Calculated properties

Formula  Symmetry  Case  Functional  WF [eV]
Cu2 Ni1  Fm-3m  (111) surface plane, film thickness 15.9 Å  WC  5.10